GeSi2N4 (space group P21/m), O_N (site 3 of 4), 1/16 substitution by PBEsol → energy of substitution 0.0 eV
In2GaAsP2 (space group Cc) by WC (remark: doubtful: it includes the strain energy of another functional's geometry) → energy relative to the composition-weighted average of Ga3AsP2 and In3AsP2 in their Cmc21 forms 4.254 meV atom⁻¹
MnP-type PdGe (space group Pnma), (010) surface, 3.6 Å film by r²SCAN → mean nearest-neighbor separation 2.510 Å, slab thickness d between the centres of the outermost atoms 2.662 Å, separation of the closest pair of atoms 2.510 Å
(0 0 1) ordered Hf0.5Ti0.5Si2 surface (space group P2/c), thickness t = 6.0 Å by PET-OMat-S (machine-learned potential) → E_surf 1.6 J/m²
zirconium silicon selenide (ZrSiSe) (space group P4/nmm), I_Se, 1/8 substitution by PBEsol (remark: doubtful) → lattice parameter c 9.211 Å
TaS2, Br substituting for S in a sheet, under +1% of biaxial strain in its plane, 1 in 24 by PBE (remark: doubtful) → WF 5.8 eV
TaVC2 (space group P4/mmm) by MS2 (remark: doubtful: it includes the strain energy of another functional's geometry) → formation enthalpy -0.5 eV per atom
ZnCd3Te2Se2 (space group Fmm2) by HSE06 → computed band-gap energy 1.3 eV
TaWSeTe3 (space group Pm) by PBEsol → formation enthalpy -0.3 eV per atom
(0 1 0) NbTiO4 surface (space group Cmmm), thickness t = 6.8 Å by PBE → mean nearest-neighbor separation 1.924 Å, slab thickness d between the centres of the outermost atoms 6.244 Å, separation of the closest pair of atoms 1.871 Å
Ni4PtFe5 (space group P4/mmm) by PBEsol → computed band-gap energy 0.0 eV
(1 0 0) B3NP2 surface (space group Imm2), thickness t = 6.0 Å by PBEsol → E_surf 1.4 J/m²
iron (Fe) (space group Fd-3m), (0 0 1) facet, thickness t = 4.4 Å by PBE → net magnetization 2.8 μ_B/atom
MoW2Si6 (space group C2/m) by PBEsol → mean density of states in a window of roughly ±0.2 eV centred on E_F 0.091 states/eV per atom
SnPbSTe (space group Cm) by SevenNet-0 (machine-learned potential) → average volume per atom 30 Å3/atom
(1 0 0) matlockite-type BaFCl surface, thickness t = 6.6 Å by LDA → IP 6.2 eV
ordered K4Sb2.5P0.5 (space group Cm) by r2SCAN+D3(BJ) → mean density of states in a window of roughly ±0.4 eV centred on E_F 0.285 states/eV per atom
NbLiS3 (space group R-3) by SevenNet-l3i5 (machine-learned potential) → formation enthalpy -1.0 eV per atom
Bi2AuAgSr2 (space group P-6m2) by PBE → lattice parameter along the a axis 4.921 Å, lattice parameter c 8.818 Å, density 8.063 g/cc, mean nearest-neighbor separation 3.092 Å, separation of the closest pair of atoms 2.841 Å
(1 1 0) L10-ordered GaMn surface, thickness t = 7.6 Å by PBEsol → mean nearest-neighbor separation 2.581 Å, slab thickness d between the centres of the outermost atoms 5.980 Å, separation of the closest pair of atoms 2.548 Å
(0 1 0) MoVH surface (space group Cm), thickness t = 4.7 Å by r²SCAN → WF 3.9 eV
ordered Ga0.5Al0.5N (space group P3m1) by r²SCAN → average volume per atom 11 Å3/atom
monoclinic indium monoselenide, free-standing 2D crystal, 4-layer slab by MACE-MPA-0+D3(BJ) (machine-learned potential) → energy of cleavage 0.5 J/m²
3R-calcium disilicide (space group R-3m), Ni_Si, (0001)-oriented, in-plane biaxial strain of -1.2%, 1 of 32 sites doped by r²SCAN → mean density of states in a window of roughly ±0.4 eV centred on E_F 0.221 states/eV per atom